First-principles data

With RPBE on r2SCAN geometries, we obtain for Be diffusion via vacancies in gold [Fm-3m] (replacing gold, with a gold-site vacancy as its partner) (remark: the same calculation in r2SCAN missed its lab check on differences between solutes) an activation energy of diffusion with equilibrium vacancies of 0.31 eV and an activation energy of diffusion at a fixed vacancy concentration of 0.03 eV.